Calculated properties

DFT (r2SCAN) gives PdAu2In3 in Cmmm (ε_biax = -2% in the (100) plane) a longest distance from In to its first shell of neighbours of 3.285 Å and a strain normal to the (100) plane of 1.976 %.

MACE-MPA-0 (machine-learned potential) predicts that YGaAlN3 in Imm2 has an energy of formation of -0.84 eV per atom.

DFT-PBE predicts that Mg2Pt2TlHgSi2 in P3m1 has a density of states within about 0.4 eV of the Fermi level of 0.342 states/eV per atom.

r2SCAN+rVV10 gives TiCoAl2 in I4/mmm a density of states within about 0.2 eV of the Fermi level of 0.566 states/eV per atom, a mean Fermi velocity of 2.689 10⁵ m/s, a spin polarisation near the Fermi level of 54.61 % and a largest spin moment on one atom of 0.719 μB.

DFT-PBEsol predicts that Ba6SiGeO10 in I-42m (+0.5% biaxial strain in the (110) plane) has a calculated band gap of 3.06 eV.

DFT-PBEsol gives HfTi2VSi4 in Pmm2 (at 4 GPa) a density of states within about 0.2 eV of the Fermi level of 0.549 states/eV per atom.

DFT-PBEsol gives ordered Si1.5Ge0.5C in I-4m2 (under uniaxial strain of -0.8% in the [110] direction) a density of states within about 0.2 eV of the Fermi level of 0.195 states/eV per atom.

PW91 gives a sheet of BiSbSeTe2 (uniaxially strained in-plane by +3%, normal to a shortest lattice vector) an electron affinity of 4.54 eV.